Computed values

With r²SCAN, we obtain for the 99Ru Mössbauer spectrum of CeRu3Si2 (cerium ruthenium silicide) in P6/mmm, no. 191 an isomeric shift of ruthenium referred to Ru metal of -0.31 mm/s, a signed quadrupole coupling constant (QCC) of Ru of 0.68 mm/s, a principal EFG component Vzz at the Ru site of 8.78 ×10²¹ V/m² and an asymmetry parameter of the electric field gradient at Ru of 0.22. With r²SCAN+rVV10, we obtain for the 99Ru Mössbauer spectrum of Rb5RuO4 in P4/nmm an isomeric shift of ruthenium referred to Ru metal of 0.29 mm/s. With r²SCAN, we obtain for the 99Ru Mössbauer spectrum of Sr2RuIrSi2 in P-4m2 an isomeric shift of ruthenium referred to Ru metal of -0.37 mm/s, a signed quadrupole coupling constant (QCC) of Ru of 0.36 mm/s, a principal EFG component Vzz at the Ru site of 4.63 ×10²¹ V/m² and an asymmetry parameter of the electric field gradient at Ru of 0.00. With r²SCAN, we obtain for the 99Ru Mössbauer spectrum of LaTaRu2 intermetallic in P4/mmm, no. 123 an isomeric shift of ruthenium referred to Ru metal of -0.02 mm/s, a signed quadrupole coupling constant (QCC) of Ru of 0.28 mm/s, a principal EFG component Vzz at the Ru site of 3.64 ×10²¹ V/m² and an asymmetry parameter of the electric field gradient at Ru of 0.00. Calculations on the 99Ru Mössbauer spectrum of Ru2Pt in P-3m1 with r²SCAN yield an isomeric shift of ruthenium referred to Ru metal of -0.05 mm/s, a signed quadrupole coupling constant (QCC) of Ru of 0.15 mm/s, a principal EFG component Vzz at the Ru site of 1.96 ×10²¹ V/m² and an asymmetry parameter of the electric field gradient at Ru of 0.00. With r²SCAN, we obtain for the 99Ru Mössbauer spectrum of U3NiRu2Al3 in P-62m an isomeric shift of ruthenium referred to Ru metal of 0.23 mm/s, a signed quadrupole coupling constant (QCC) of Ru of 1.11 mm/s, a principal EFG component Vzz at the Ru site of 14.3 ×10²¹ V/m² and an asymmetry parameter of the electric field gradient at Ru of 0.31. With r²SCAN, we obtain for the 99Ru Mössbauer spectrum of W2RuB2 (tungsten ruthenium boride) in Pnnm, no. 58 an isomeric shift of ruthenium referred to Ru metal of -0.20 mm/s, a signed quadrupole coupling constant (QCC) of Ru of 0.53 mm/s, a principal EFG component Vzz at the Ru site of 6.90 ×10²¹ V/m² and an asymmetry parameter of the electric field gradient at Ru of 0.44. Calculations on the 99Ru Mössbauer spectrum of ScRuRhSi2 (scandium ruthenium rhodium silicide) in I-4m2, no. 119 with r²SCAN yield an isomeric shift of ruthenium referred to Ru metal of -0.28 mm/s, a signed quadrupole coupling constant (QCC) of Ru of 0.20 mm/s, a principal EFG component Vzz at the Ru site of 2.60 ×10²¹ V/m² and an asymmetry parameter of the electric field gradient at Ru of 0.00. With r²SCAN, we obtain for the 99Ru Mössbauer spectrum of YRuZn intermetallic in Imma, no. 74 an isomeric shift of ruthenium referred to Ru metal of -0.15 mm/s, a signed quadrupole coupling constant (QCC) of Ru of -0.40 mm/s, a principal EFG component Vzz at the Ru site of -5.17 ×10²¹ V/m² and an asymmetry parameter of the electric field gradient at Ru of 0.23. With r²SCAN, we obtain for the 99Ru Mössbauer spectrum of YVRu2 intermetallic in P4/mmm, no. 123 an isomeric shift of ruthenium referred to Ru metal of -0.01 mm/s, a signed quadrupole coupling constant (QCC) of Ru of 0.20 mm/s, a principal EFG component Vzz at the Ru site of 2.59 ×10²¹ V/m² and an asymmetry parameter of the electric field gradient at Ru of 0.00. Calculations on the 99Ru Mössbauer spectrum of glaserite-type Rb1.5Na0.5RuO4 with r²SCAN yield an isomeric shift of ruthenium referred to Ru metal of 0.45 mm/s, a signed quadrupole coupling constant (QCC) of Ru of 0.09 mm/s, a principal EFG component Vzz at the Ru site of 1.22 ×10²¹ V/m² and an asymmetry parameter of the electric field gradient at Ru of 0.01. With r²SCAN, we obtain for the 99Ru Mössbauer spectrum of RuPt intermetallic in P4/nmm, no. 129 an isomeric shift of ruthenium referred to Ru metal of -0.07 mm/s, a signed quadrupole coupling constant (QCC) of Ru of -0.04 mm/s, a principal EFG component Vzz at the Ru site of -0.49 ×10²¹ V/m² and an asymmetry parameter of the electric field gradient at Ru of 0.00.